Computed values

* CoNi2Si4 (R-3m), cell parameters taken from PtNi2Si4: MACE-MPA-0 (machine-learned potential) G_H 46.84 GPa, isotropic Young's modulus in the Voigt–Reuss–Hill (VRH) scheme 124.5 GPa, single-crystal elastic constant C11 176.2 GPa, single-crystal elastic constant C12 117.9 GPa, single-crystal elastic constant C13 68.10 GPa, single-crystal elastic constant C33 231.7 GPa
* Mg2CuAlS4 (I-42m), cell parameters taken from Mg2CuAlSe4: DFT-PBEsol G_H 21.89 GPa, isotropic Young's modulus in the Voigt–Reuss–Hill (VRH) scheme 53.47 GPa, single-crystal elastic constant C11 52.74 GPa, single-crystal elastic constant C12 20.13 GPa, single-crystal elastic constant C13 20.69 GPa
* BaSmGe2 (Cmcm): PET-OMat-S (machine-learned potential) G_H 27.01 GPa, isotropic Young's modulus in the Voigt–Reuss–Hill (VRH) scheme 66.75 GPa, Poisson's ratio (Hill) 0.235, longitudinal sound velocity v_l (polycrystalline) 3.553 km s⁻¹, transverse acoustic velocity v_T in polycrystalline form 2.090 km s⁻¹, Debye temperature derived from elastic moduli 224.3 K
* Cu7Ag (Fm-3m), cell parameters taken from Pd7Ag: DFT-r2SCAN (remark: doubtful) G_H 25.81 GPa, isotropic Young's modulus in the Voigt–Reuss–Hill (VRH) scheme 63.02 GPa, single-crystal elastic constant C44 35.89 GPa, Poisson's ratio (Hill) 0.221, longitudinal sound velocity v_l (polycrystalline) 3.087 km s⁻¹, transverse acoustic velocity v_T in polycrystalline form 1.849 km s⁻¹